Compound  Space group  Case  Functional  Remark  Formation energy [eV]
ZnMnAsO  P4/nmm  neutral As-on-Mn antisite defect, 32-atom cell, from the pure elements  DFT-PBEsol  -  1.94
cesium copper sulfide (CsCu₄S₃)  P4/mmm  neutral Cs vacancy defect, 32-atom cell, from the pure elements  DFT-HSE06  doubtful: it includes the strain energy of another functional's geometry  2.68
magnesium titanium nitride (MgTi₄N₅)  Immm  neutral N vacancy defect (site 2 of 3), 50-atom cell, from the pure elements  DFT-HSE06  doubtful: it includes the strain energy of another functional's geometry  2.99
intermetallic TiCu₂Al  P4mm  neutral Ti vacancy defect (site 3 of 3), 48-atom cell, from the pure elements  vdW-DF2  doubtful: it includes the strain energy of another functional's geometry  1.66